PET-OMat-S (machine-learned potential) predicts that InPtRhZr (I-4m2) has a lowest optical phonon at the zone centre (negative if imaginary) of 111.1 cm⁻¹.
DFT (PBEsol) predicts that pyrite-type N2Si (+2.4% biaxial strain in (001), no Poisson relaxation) has a lowest optical phonon at the zone centre (negative if imaginary) of 381.1 cm⁻¹, a mean electronic relative permittivity of 5.750 and a long-wavelength refractive index (mean over directions) of 2.398.
DFT (LDA) predicts that BiILi2O6 (Fm-3m) has a lowest optical phonon at the zone centre (negative if imaginary) of -228.6 cm⁻¹.
DFT (r2SCAN) predicts that B4 MgSe (-4.5% biaxial strain in (10-10), no Poisson relaxation) has a lowest optical phonon at the zone centre (negative if imaginary) of 49.93 cm⁻¹.
DFT (PBEsol) gives Mo2NiRu (Pmmm) a lowest optical phonon at the zone centre (negative if imaginary) of 107.1 cm⁻¹, an electron-phonon coupling constant λ of 0.651 and an electrons' mean free path at 300 K of 5.097 nm.
hybrid DFT (HSE06) predicts that As2Ba2OSr2 (I4/mmm) has a lowest optical phonon at the zone centre (negative if imaginary) of 61.28 cm⁻¹.
DFT (r2SCAN) gives AlIn2P3 (C2221) a lowest optical phonon at the zone centre (negative if imaginary) of 69.44 cm⁻¹, a mean lattice thermal conductivity at 300 K of 26.93 W/(m K) and a mean lattice thermal conductivity at 300 K with a single isotope of each element of 27.00 W/(m K).
hybrid DFT (HSE06) predicts that AuSiY (P63mc) has a lowest optical phonon at the zone centre (negative if imaginary) of 72.71 cm⁻¹.
PET-OMat-S (machine-learned potential) gives Br4Cl2TeTl2 (I4/m) a lowest optical phonon at the zone centre (negative if imaginary) of -27.08 cm⁻¹.
DFT (r2SCAN) gives FeNbV2 (Fm-3m) a lowest optical phonon at the zone centre (negative if imaginary) of 239.5 cm⁻¹.
MACE-MPA-0 (machine-learned potential) gives Pb4S2SeTe (R3m) a lowest optical phonon at the zone centre (negative if imaginary) of 10.16 cm⁻¹.
hybrid DFT (HSE06) predicts that Cu2STe (P-4m2) has a lowest optical phonon at the zone centre (negative if imaginary) of 71.23 cm⁻¹.
MACE-MPA-0 (machine-learned potential) predicts that CuHfSc2 (P4/mmm) (uniaxial strain ε = +0.5% along [001]) has a lowest optical phonon at the zone centre (negative if imaginary) of 95.52 cm⁻¹.
hybrid DFT (HSE06) predicts that O2Pb (I4/m) (uniaxial strain ε = -3% along [110]) has a lowest optical phonon at the zone centre (negative if imaginary) of 49.25 cm⁻¹.
PET-OMAD-S (machine-learned potential) predicts that CuGeP2 (I-42d) has a lowest optical phonon at the zone centre (negative if imaginary) of 91.60 cm⁻¹.
DFT (r2SCAN) predicts that Co2Ge4MnRuSc2 (C222) (remark: not the ground state) has a lowest optical phonon at the zone centre (negative if imaginary) of 66.86 cm⁻¹.
PET-OMat-S (machine-learned potential) predicts that AlFe (Imma) (P = 6 GPa) has a lowest optical phonon at the zone centre (negative if imaginary) of 162.4 cm⁻¹.
r2SCAN+D3(BJ) gives Hf2S4Se2Sn (P3m1) a lowest optical phonon at the zone centre (negative if imaginary) of 18.69 cm⁻¹.
HSE03 gives MoTa3 (Immm) a lowest optical phonon at the zone centre (negative if imaginary) of 133.0 cm⁻¹.
DFT (r2SCAN) predicts that wurtz-stannite CdCu2S4Si (P = 10 GPa) has a lowest optical phonon at the zone centre (negative if imaginary) of 37.64 cm⁻¹, a mean electronic relative permittivity of 6.875 and a long-wavelength refractive index (mean over directions) of 2.622.
DFT (PBEsol) predicts that BiEu2Sb2 (Immm) has a lowest optical phonon at the zone centre (negative if imaginary) of 44.46 cm⁻¹.
PET-OMAD-S+D3(BJ) (machine-learned potential) gives Ga2SeTe (P-6m2) a lowest optical phonon at the zone centre (negative if imaginary) of 26.34 cm⁻¹.
DFT (r2SCAN) predicts that Ir2MgSn2 (P-3m1) (biaxial ε_∥ = -0.75%, (11-20) plane) has a lowest optical phonon at the zone centre (negative if imaginary) of 76.34 cm⁻¹.
SevenNet-l3i5 (machine-learned potential) gives FLi6O5P (F-43m) a lowest optical phonon at the zone centre (negative if imaginary) of -184.5 cm⁻¹.